| formula | symmetry | system | functional | remark | surface energy [J/m2] |
|---|---|---|---|---|---|
| (100) tetragonal Zr4N3 surface | No. 139 | 6.8 Å film | HSE06 | doubtful: it includes the strain energy of another functional's geometry | 1.58 |
| (100) tetragonal Sr2ScO3Cl surface | No. 129 | 8.1 Å film | r2SCAN | - | 0.81 |